Simulation summary

Q: What does GGA-PBEsol give for Si diffusion along the Σ7 (21-30)[0001] symmetric tilt grain boundary in hcp Ru (remark: the same calculation in r2SCAN missed its lab check)?
A: The activation energy for migration of the Si–vacancy pair on Ru sites along [0001] is 2.42 eV, the activation energy for migration of the Si–vacancy pair on Ru sites along [4-510] is 3.40 eV and the migration energy of the Si interstitial or interstitialcy along [0001] is 1.05 eV.